Crystal & Space group & Case & Theory & Remark & Specific surface energy [J/m²] \\
\hline
YPd2Au8 & C2/m & (100) surface, 7.2 Å film & DFT-HSE06 & doubtful: it includes the strain energy of another functional's geometry & 1.10 \\
NbNiAs & No. 62 & (100) facet, t_film = 6.2 Å & TM & doubtful: it includes the strain energy of another functional's geometry & 2.64 \\
Sc₈PdCu₂ & No. 12 & (110) facet, t_film = 13.4 Å & DFT-PBEsol & - & 1.56 \\
TiTaZnC & No. 160 & (112̄0) facet, t_film = 4.6 Å & DFT-HSE06 & doubtful: it includes the strain energy of another functional's geometry & 2.58 \\
LaZnSi & No. 187 & (112̄0) facet, t_film = 4.2 Å & DFT-r2SCAN & - & 1.28 \\
AgRu & R-3m & (11-20) surface, 5.4 Å film & DFT-PBEsol & - & 1.90 \\
Y₂Pd₂In & No. 127 & (100) facet, t_film = 15.3 Å & PET-OMAD-S (machine-learned potential) & - & 1.29 \\
Co₂AgCu & No. 160 & (112̄0) facet, t_film = 7.8 Å & TM & doubtful: it includes the strain energy of another functional's geometry & 1.94 \\
Sn₂Ge₃S₂Se₃ & No. 8 & (010) facet, t_film = 4.0 Å & DFT-HSE06 & doubtful: it includes the strain energy of another functional's geometry & 0.03 \\
Ta4Pt & I4/m & (100) surface, 10.6 Å film & PET-OMAD-S (machine-learned potential) & - & 2.54 \\
Ti₄Ru₅Ga & No. 123 & (110) facet, t_film = 6.5 Å & PET-OMat-S (machine-learned potential) & - & 2.39 \\
Mg₄PdZn₂ & No. 166 & (0001) facet, t_film = 21.6 Å & DFT-PBEsol & - & 0.80 \\
TiTaSb & No. 139 & (001) facet, t_film = 21.4 Å & vdW-DF-cx & doubtful: it includes the strain energy of another functional's geometry & 1.03 \\
Ti₃GaO & No. 63 & (110) facet, t_film = 8.9 Å & DFT (LDA) & doubtful: it includes the strain energy of another functional's geometry & 2.42 \\
FeRh₂Pt & No. 119 & (100) facet, t_film = 3.8 Å & DFT-PBEsol & - & 2.56 \\
TiIr₈ & No. 139 & (110) facet, t_film = 5.7 Å & DFT-PBEsol & - & 3.12 \\